Computed values

Formula	Space group	Functional	Result	experiment
thallium lead bromide Tl2PbBr4	Cc	r2SCAN+rVV10	magnetic moment 0.0 μB/atom	-
samarium manganese oxide Sm2MnO4	I4/mmm	r2SCAN+U	density 7.26 g/cm³; energy above competing phases 104 meV/atom	-
intermetallic YZr2CuGa2	Cmcm	r2SCAN	density 6.52 g/cm³; energy above competing phases 41 meV/atom; states at Fermi level 0.70 per eV per atom	-
Li2FeCrO4	I-4m2	r2SCAN+U	largest atomic moment 3.94 μB; magnetisation 0.00 T; lead of parallel spins over the best other order -129 meV per magnetic atom	-
cadmium iron sulfide CdFeS2	P-4m2	r2SCAN	largest atomic moment 3.28 μB; magnetisation 0.00 T	-
alpha-TeO2	P41212	PBE	magnetic moment 0.0 μB/atom	-
zirconium tantalum nitride ZrTaN2	Pnma	r2SCAN	volume 11 Å³/atom	-
Cs2NiFeO4	P2221	r2SCAN+U	density 5.10 g/cm³; energy above competing phases 37 meV/atom	-
beryllium manganese chromium oxide BeMnCrO4	Pnma	r2SCAN	magnetic moment 0.0 μB/atom	-
face-centered cubic elemental lead	-	r2SCAN	magnetic moment 0.0 μB/atom	-
silver uranium fluoride AgUF6	P42/m	harmonic phonons (r2SCAN+U, with PBEsol+U's Born charges)	lowest optical phonon at Γ (negative if imaginary) by r2SCAN+U 52 cm⁻¹; highest phonon at Γ without the LO shift by r2SCAN+U 562 cm⁻¹; lowest phonon among the waves that double the cell (negative if imaginary) by r2SCAN+U 16 cm⁻¹; most imaginary phonon (negative, or 0 if there is none) by r2SCAN+U 0 cm⁻¹; top of the phonon spectrum by r2SCAN+U 562 cm⁻¹; mean phonon frequency by r2SCAN+U 226 cm⁻¹	-
double perovskite Ca2MnReO6	P21/c	r2SCAN+U	formation energy -2.6 eV/atom	-
NaSbS2 (sodium metathioantimonite)	Pm	r2SCAN+rVV10	formation energy -0.8 eV/atom	-
lead magnesium fluoride Pb2MgF6	P3m1	r2SCAN+rVV10	magnetic moment 0.0 μB/atom	-
YMnSnO	P21/m	r2SCAN	largest atomic moment 3.95 μB; magnetisation 0.00 T; size of the spin polarisation at Fermi level 0.0 %; lead of parallel spins over the best other order -232 meV per magnetic atom	-
strontium magnesium manganese antimonide Sr2MgMn3Sb4	C2	r2SCAN	largest atomic moment 4.32 μB; magnetisation 0.00 T; lead of parallel spins over the best other order -184 meV per magnetic atom	-
magnesium iron palladium oxide MgFe2PdO6	R3	r2SCAN with spin-orbit coupling in second variation	orbital moment of the most magnetic atom in r2SCAN 0.013 μB	-
Ca4Al2Si2O11	C2	r2SCAN	shear modulus 89 GPa; Young's modulus 223 GPa	-
rubidium strontium lanthanum iodide RbSrLaI6	P312	r2SCAN+rVV10	formation energy -1.7 eV/atom	-
Ba2GdCu3O7 (Gd-123)	Pmmm	r2SCAN	largest atomic moment 6.88 μB; magnetisation 0.00 T; size of the spin polarisation at Fermi level 0.0 %; lead of parallel spins over the best other order -53 meV per magnetic atom	ordered moment = 7.4 μB (for Gd, neutron diffraction)
gadolinium platinum silicide GdPt2Si2	P4/nmm	r2SCAN	shear modulus 43.6 GPa; Young's modulus 120 GPa	-
intermetallic Mn2Fe2Cu	P4/nmm	r2SCAN	density 7.45 g/cm³; cohesive energy 3.90 eV/atom; states at Fermi level 0.58 per eV per atom	-
Th2OsN4	I4/mmm	r2SCAN	density 11.37 g/cm³; energy above competing phases 22 meV/atom; cohesive energy 6.78 eV/atom; states at Fermi level 0.33 per eV per atom	-
dinickel orthosilicate spinel	-	r2SCAN+U	density 5.32 g/cm³; energy above competing phases -7 meV/atom	density = 5.35 g/cm³ (spinel, 298 K, X-ray)